First-principles data

LDA predicts that a (100)-oriented surface of Nb4Au (space group C2/m) (20.2-Å-thick slab) has a density of states within about 0.2 eV of the Fermi level of 1.104 states/eV per atom.